Computed values

Crystal, Space group, Case, Method, Remark, Result
HfGe, Fm3̄m, "neutral Ge monovacancy (V_Ge), supercell of 32 atoms", PBEsol, -, electronic density of states near the Fermi level (within about 0.4 eV) 0.310 states/eV per atom
RhIrLa₂Mg₄, Amm2, -, r2SCAN, -, a 8.408 Å; b 4.241 Å; cell parameter along the c axis 10.29 Å; density 6.066 g/cm³; average distance from each atom to its closest neighbor 2.790 Å; min. internuclear distance 2.745 Å
Ni₂Fe₃Mn(001), C2/m, t_film = 10.4 Å, PBEsol, doubtful, electronic density of states near the Fermi level (within about 0.2 eV) 1.048 states/eV per atom; electron spin polarization in an energy window around E_F -13.58 %; largest atomic spin magnetic moment 3.440 μB
Ni₂NpSi₂, I4/mmm, "neutral Si monovacancy (V_Si), supercell of 40 atoms", PBEsol, doubtful, electronic density of states near the Fermi level (within about 0.4 eV) 1.685 states/eV per atom; electron spin polarization in an energy window around E_F 1.23 %; cell spin magnetic moment 0.388 μB